Simulation summary

r2SCAN+U gives ZnCrO3 (space group C2/c) an EFG Vzz (Zn) of -1.88 ×10²¹ V/m², a zinc electric field gradient (EFG) asymmetry parameter of 0.20, an absolute value of the nuclear quadrupole coupling constant of zinc of 5.54 MHz and a position of the highest-frequency peak in the zinc NQR spectrum of 1.65 MHz. HSE06 predicts that GeTeSe (space group P1) has a calculated band gap of 0.84 eV. r2SCAN gives LaZrNi4Ga2 (space group P-6m2) an elastic stiffness constant C11 of 192 GPa, an elastic stiffness constant C12 of 116 GPa, an elastic stiffness constant C13 of 75.8 GPa, an elastic stiffness constant C33 of 149 GPa and an elastic stiffness constant C44 of 26.7 GPa. r2SCAN predicts that SrIn(PO4)2 (space group C2/m) has an O 2p electron count per atom (filled states) of 5.0 and an EF-referenced center of mass of the occupied O 2p partial DOS of -2.49 eV. r2SCAN predicts that BaCa6Mg (space group R-3m) has a volume of 42.4 A^3/atom. r2SCAN+rVV10 shifted to the HSE06 gap predicts that NaUBr6 (space group C2/c) has a 589 nm index of refraction with vibration direction approximately normal to (100) of 1.99, a refractive index nb at 589 nm of 2.00 and a refractive index (589 nm, 5° from c) of 2.00. r2SCAN+rVV10 predicts that RbAuGa2Br8 (space group P-3) has a calculated lowest direct energy gap with spin–orbit effects of 1.70 eV. r2SCAN predicts that La2Mg3Zn3Ge3 (space group P-62m) has a ΔHf of -0.61 eV per atom. r2SCAN gives Na2EuSiO4 (space group I-42m) a spontaneous magnetization of 0.79 T. r2SCAN gives CeGdOs2P2O2 (space group P4mm) an on-site magnetic moment m_Ce of -0.66 μ_B and an on-site magnetic moment m_Gd of 6.85 μ_B. r2SCAN+rVV10 gives TeSe (space group Fm-3m) a reflectivity (450 nm) of 97 %, a reflectivity (550 nm) of 97 %, a reflectivity (633 nm) of 97 % and a reflectivity (650 nm) of 97 %. r2SCAN gives Rb2KNpF6 (space group P21/c) a volume of 21.0 A^3/atom. r2SCAN gives CsInSiO4 (space group Imm2) a ΔE_hull of 51 meV atom⁻¹, a cohesive energy per atom of 5.10 eV per atom and a density ρ of 4.32 g/cm³. HSE06 predicts that Yb2(SeO4)3 (space group P21/c) has a calculated Eg (direct) of 4.96 eV. r2SCAN predicts that ScZn2 (space group Imma) has a calculated band gap of 0.00 eV. r2SCAN gives Ca3CuGe2 (space group Pnma) a volume of 24.7 A^3/atom.